HSE predicts that palladium at an interstitial site in sinoite (Si2N2O) (in the lowest-energy configuration along its migration path) (remark: a rival form or path lies close; the supercell may bias an open shell's anisotropy; not checked against measurements) has a lowest eigenvalue of the elastic dipole tensor in charge state +1, with the Fermi level at the VBM (positive for lattice expansion) of -2.7 eV, an intermediate principal value of the force dipole tensor (elastic dipole, positive for dilation of the crystal) in the +1 charge state, E_F at the valence band top of 0.3 eV and a highest principal component of the elastic dipole tensor, P_max (charge state +1, Fermi level at the valence band maximum, positive for expansion of the host) of 3.6 eV. rev-vdW-DF2//r²SCAN+rVV10 predicts that the reaction Al(CH3COO)* + 2 F* → Al vacancy + AlF2(CH3COO)(g) at a top Al atom (originally bonded to 5 F) on surface site with coordination number 5 on α-AlF3(01-12) (A = 1.92 nm² per surface cell) (remark: not checked against measurements) has a desorption energy of the etching product of 5.47 eV. RPBE//rev-vdW-DF2 predicts that the reaction Al(CH2CHCH2)Cl2* → Al(CH2CHCH2)Cl* + Cl* on Al-terminated Ni2Al3(10-11) (remark: this method puts whole depositions too far uphill) has an energy of reaction with all species adsorbed separately of -0.51 eV. harmonic transition-state theory on optB88-vdW//rev-vdW-DF2 predicts that decomposition of adsorbed CH3OH to adsorbed CH3 and adsorbed OH on Mo(110) with 8.9 preadsorbed Cl atoms per nm² (lateral cell area: 1.12 nm²) (remark: the same calculation in rev-vdW-DF2 missed its lab check on clean surfaces' barriers; the layer rearranges into a higher form than its reference, and a lower one may exist) has a log10 k_fwd (s⁻¹) at 200 °C of -4.8, a log10 k_fwd (s⁻¹) at 300 °C of -2.0, a log10 k_fwd (s⁻¹) at 400 °C of 0.0, a log10 k_b (s⁻¹ per site, unit coverages) at 300 °C of -1.3 and a log₁₀ of the reaction probability per gas-surface collision at 300 °C, without blocking by the layer of -14.5.